formula  space group  method  remark  result
ScHf4N5 (scandium hafnium nitride)  R-3m, #166  DFT-r2SCAN  -  bulk modulus K 267 GPa
YZrGe (yttrium zirconium germanide)  P4/nmm, #129  DFT-r2SCAN  -  electric field gradient Vzz at Ge -0.25 ×10²¹ V/m²; Ge quadrupolar asymmetry parameter ηQ 0.00; Ge quadrupolar coupling magnitude 1.17 MHz; highest zero-field quadrupole resonance frequency of the Ge nuclei 0.196 MHz
intermetallic Ca4Cu3In  Pmm2, #25  DFT-r2SCAN  metallic, and in good metals electrons carry most of the heat  K/G 2.25; longitudinal wave velocity 3.96 km/s; transverse wave speed cT 2.09 km/s; vm 2.34 km/s; Debye temperature TD 236 K; κ_min 0.52 W/(m K)
HgIn2PaI6 (mercury indium protactinium iodide)  R3, #146  r2SCAN+rVV10  -  cell volume per atom 46.4 Å³ per atom